1. KNaBi2Hf4O12 in Pmm2: PBEsol (remark: doubtful: the cell and its end members may not have kept one structure) alloy formation enthalpy from the Amm2 parent compounds KBiHf2O6 and NaBiHf2O6 0.302 meV/atom